Simulation summary

A Mo atom (bonded to O and 4 Cl, and to F of the surface) of intact adsorbed MoOCl4 on monoclinic HfO₂ (1̄11) surface after fluorination (18.3 × 10¹⁴ F atoms/cm²) (adsorbate coverage of 0.76 per nm²) was studied in r2SCAN+rVV10 (remark: the surface is metastable, as it has a lower form), where its d_Mo-O equals 1.65 Å, its minimum Mo–Cl bond length equals 2.28 Å, its largest bond length d(Mo–Cl) equals 2.34 Å, its length of the Mo-F bond to the substrate equals 2.46 Å and its height z (z = 0 at the top heavy atom of the adsorbate-free surface) equals 2.4 Å.